Calculated properties

Compound, Space group, Theory, Magnetic moment per atom [Bohr magnetons per atom]
Li2LuMnSe4, "P2/m, No. 10", HSE06, 0.50
V2FePt9, "P4/mmm, No. 123", BLYP, 0.54